Simulation summary

MnFeNi$_{4}$Ga$_{2}$ [P4/mmm] by r2SCAN meta-GGA -> total magnetic moment per atom 1.12 μB per atom